Calculated properties

r2SCAN+D3(BJ)-ATM predicts that HgSr2F6 (space group Immm) has a highest Γ-point phonon frequency of the simulation cell of 353.8 cm^-1. PBEsol gives In2PSb (space group R3m) a Voigt–Reuss–Hill shear modulus of 23.31 GPa, a polycrystalline Young's modulus (Hill) of 60.77 GPa, a single-crystal elastic constant C11 of 85.49 GPa, a single-crystal elastic constant C12 of 36.92 GPa, a single-crystal elastic constant C13 of 30.23 GPa and a single-crystal elastic constant C33 of 97.69 GPa. G0W0+BSE predicts that β-tellurium trioxide has a n(589 nm) with excitonic effects of 2.077. r2SCAN+D3(BJ) predicts that rhombohedral indium monoselenide (-0.8% [11-20] uniaxial strain) has a strain energy of 0.375 meV per atom and a uniaxial normal stress (compression negative) of -0.499 GPa.